In$_{4}$S$_{4}$TeSe (space group Imm2); DFT-HSE06; calculated band gap E$_{g}$: 2.4 eV
KGaSnS$_{4}$ (space group I$\bar{4}$), +1.5% biaxial strain in the (001) plane; DFT-HSE06; calculated band gap E$_{g}$: 3.4 eV; vs measured: unstrained KGaSnS4 (cubic, Pa-3): band gap 2.1 eV
Zr$_{2}$Sb (space group P4/nmm); BLYP; N(E) within ~0.4 eV of E$_{F}$: 0.704 states/eV per atom
RbNa2SbSeS3 (space group Cm); DFT-HSE06; calculated band gap E$_{g}$: 3.2 eV
La$_{3}$NiAg$_{2}$ (space group P4/mmm); MACE-MPA-0 (machine-learned potential); C44: 5.67 GPa; Poisson's ratio ν$_{H}$ in the Hill approximation: 0.403; polycrystalline P-wave velocity: 2.926 km/s; S-wave velocity of the polycrystalline material: 1.182 km/s; Θ$_{D}$ (elastic): 134.3 K
Ba$_{6}$In$_{2}$ON (space group Fm$\bar{3}$m); TM; heat of formation: -0.9 eV per atom
CdHfN$_{2}$ (space group I$\bar{4}$2d); MACE-MPA-0+D3(BJ) (machine-learned potential); bulk modulus: 127 GPa
Ir$_{3}$Ga (space group P4/mmm); SCAN; calculated band gap E$_{g}$: 0.0 eV
ZrTa$_{2}$Mo (space group P4/mmm); DFT-r2SCAN; average volume per atom: 19 Å³ per atom
PdMn$_{8}$ (space group I4/mmm); DFT-HSE06; N(E) within ~0.2 eV of E$_{F}$: 0.752 states/eV per atom
Pb$_{3}$HgTe$_{4}$ (space group P4/mmm); GFN1-xTB (tight binding); wavenumber of the lowest-lying optical phonon at the Brillouin zone centre (negative if imaginary): 25.30 1/cm
TiNbWAg (space group Pmmm); MACE-MPA-0 (machine-learned potential); bulk modulus: 153 GPa